DFT results

Within LAK on r²SCAN geometries, an O atom (bonded to 1 In and 2 Ga; 3.35 Å from the defect) at interstitial H (charge -1; as a hydroxyl; nearest metals Zn at 2.3 Å, Ga at 2.3 Å, Ga at 2.5 Å, Ga at 2.6 Å and Zn at 2.9 Å) in amorphous InGaZnO4 (remark: such values missed their lab check; a learned potential made the glass; it may ionize in a larger cell; metals trap two of the electrons, and in HSE06 such forms are almost never as stable as charge +1) is found to have an oxygen-17 quadrupolar coupling C_Q of 5.73 MHz.